Calculated properties

| Formula | Space group | Case | Theory | Remark | Result |
|---|---|---|---|---|---|
| thermal atomic layer deposition of Rh on Rh(100) using (MeCp)Rh(chd) followed by H2O | - | doses: 10 Pa for 2 s then 100 Pa for 10 s, with 5 s purges, chd: 1,3-cyclohexadiene | a mean-field microkinetic model on rev-vdW-DF2 (worse than guessing on published processes) | this model missed its lab check; the model has no sink for the precursor's carbon, so any that stays limits growth; saturation is unsure, as dense layers rebuild the surface; rests on which adsorbates are assumed to crowd each other; the precursor may go on decomposing, so the real window may end far lower; the film may be impure | minimum temperature of the ALD window, scanned from 50 to 400 °C 225 °C |
| substitutional Zn on the Mo site in amorphous Mo2C | - | mean over sites | r²SCAN | not checked against measurements; a learned potential made the glass | substitutional formation energy referenced to bulk Zn and bulk Mo 0.68 eV |
| monoclinic HfO2(010) between Mo(110) electrodes with 5.6 more O per nm² | - | O atom (bonded to 1 Hf at 2.10 Å and 3 Mo at 2.11 to 2.29 Å; 2.2 Å from the defect's centre; 1.5 Å into the monoclinic HfO2(010) from the electrode's outer plane) at an O vacancy (1.7 Å into the monoclinic HfO2(010) from the electrode's outer plane) in a stack | r2SCAN ΔSCF | atoms' shifts narrowly missed their lab check; one small model of the interface; the oxide's binding energies are probably too high | O 1s XPS peak position in binding energy (EF = 0, calibrated to one measured peak) 530.78 eV |
| monoclinic hafnium dioxide | P21/c | Ni interstitial (Ni_{i}), net spin 1 μB at charge +3 and 0 μB at charge +2 | DD-r2SCAN | such values missed their lab check | classical (Franck-Condon) emission energy for radiative electron capture at charge +3 4.56 eV; E_abs for electron photoemission to the conduction band from q = +2 (vertical) 6.36 eV |
| amorphous oxide with a metal composition of In:Ga:Zn = 1:3:2 | - | nearest metal to an H on metal at interstitial H (charge -1) | LAK ΔSCF on r2SCAN geometries | not checked against measurements; a learned potential made the glass; without the cell's charged background, about 0.2 eV higher per unit of positive charge; some sites include a lasting rearrangement of the glass; most sites probably have a lower form | mean Ga 2p core-level binding-energy shift over 12 Ga sites (relative to the Ga mean in the defect-free film) -0.27 eV; minimum Ga 2p core-level binding-energy shift over 12 Ga sites (relative to the Ga mean in the defect-free film) -0.74 eV; Ga 2p core-level binding energy shift relative to the Ga average in the defect-free film (maximum over 12 sites where the atom is Ga) 0.08 eV; mean Ga 2p binding-energy shift of the 5 sites coordinated by 3 O and 1 H, referenced to the mean for Ga in the defect-free film -0.28 eV; mean Ga 2p binding-energy shift of the 6 sites coordinated by 4 O and 1 H, referenced to the mean for Ga in the defect-free film -0.27 eV; mean In 3d core-level binding-energy shift over 5 In sites (relative to the In mean in the defect-free film) -0.10 eV |
| m-zirconium oxide | - | Mn substituting for Zr (Mn_{Zr}), charge +2, spin 1/2, about C1 symmetry, nucleus: Mn with 6 O at 1.84 to 2.00 Å, part of the defect and with the most spin | r2SCAN on HSE06 geometries | transition-metal guests' couplings missed their lab check; the ground state is unsure; may be spin-contaminated; the orbital term is left out, and may be large | ⁵⁵Mn isotropic hyperfine coupling constant -288 MHz; dipolar part T of the ⁵⁵Mn hyperfine interaction (A∥ = a_iso + 2T) 15.9 MHz |
| α-quartz silicon dioxide | P3221 | Zr substituting for Si paired with S substituting for O (Zr_{Si}–S_{O}), net spin 0 μB at charge +2 and 1 μB at charge +1, in a metastable form at charge +1 | HSE06 | it has rearranged away from the named sites; a lower electronic state was found; the carrier changes its orbital on the way; one vibration describes it poorly; such barriers missed their lab check, and real ones can be far lower | activation barrier for capture of an electron at charge +2, Marcus model 0.74 eV; classical thermal barrier for hole capture from the 1D configuration-coordinate model, starting charge state +1 0.61 eV; Marcus barrier for hole capture in charge state +1 0.21 eV |
| amorphous oxide with a metal composition of In:Ga:Zn = 1:1:2 | - | O atom (neighbours Ga at 1.83 Å (which has 4 O), Zn at 1.98 Å (4 O), In at 2.11 Å (5 O)), defect-free, quenched sample 8, 1 eV broadening, energy scale calibrated to ZnO's measured peak | r2SCAN with half a core hole | such values missed their lab check; a learned potential made the glass | rising-edge energy at 0.25 Mb in the O K-edge absorption spectrum 531.60 eV; O K-edge XAS intensity-weighted average energy (IWAE, 528–548 eV) 538.89 eV; location of the 1st of 2 maxima in the O K-edge absorption cross-section 533.3 eV; O K-edge absorption peak energy (2nd of 2 peaks) 536.7 eV |